Computed values

[r²SCAN] gallium nitride, Ca_Ga-Sn_Ga complex, in the q = 0 charge state (remark: such values missed their lab check): initial-state N 1s core-level binding energy shift relative to the pristine crystal for an atom 4.5 Å from the defect center = 0.13 eV